Mg3V2O8 (Cmce): calculated and measured properties

### Density
| source | value | notes |
|---|---|---|
| r2SCAN | 3.52 g/cm³ | calculated |
| r2SCAN+U | 3.51 g/cm³ | calculated |
| r2SCAN+rVV10 | 3.55 g/cm³ | calculated |
| r2SCAN+U+rVV10 | 3.55 g/cm³ | calculated |
| derived from the RPA on the volume (on r2SCAN's orbitals) | 3.494 g/cm³ | calculated |
| HSEsol | 3.6 g/cm³ | calculated |
| r2SCAN0 | 3.59 g/cm³ | calculated |
| PBEsol | 3.51 g/cm³ | calculated |
| HSE06 | 3.51 g/cm³ | calculated |
| expt. | 3.473 g/cm³ | orthorhombic, calculated crystallographic density |

### Static dielectric constant
| source | value | notes |
|---|---|---|
| r2SCAN0 | 8.7 | calculated |
| r2SCAN | 8.96 | calculated |
| PBEsol | 9.394 | calculated |
| r2SCAN+rVV10 | 8.8 | calculated |
| expt. | 9.4 | ceramic, microwave frequency |

### Band gap
| source | value | notes |
|---|---|---|
| PBE0 | 5.74 eV | calculated |
| an optimally tuned hybrid | 5.82 eV | calculated |
| mBJ | 3.88 eV | calculated |
| DSH | 6.80 eV | calculated |
| r2SCAN+U+rVV10 | 3.76 eV | calculated |
| DD-RSH-CAM | 6.89 eV | calculated |
| PBEsol | 3.35 eV | calculated |
| DD-r2SCANH | 6.30 eV | calculated |
| r2SCAN0 | 6.23 eV | calculated |
| HSE06 | 4.96 eV | calculated |
| r2SCAN | 3.72 eV | calculated |
| MS-PBEl | 3.61 eV | calculated |
| LDA | 3.29 eV | calculated |
| GW (G0W0@r2SCAN) | 5.87 eV | calculated |
| expt. | 3.85 eV | optical gap, fundamental absorption boundary, optical absorption |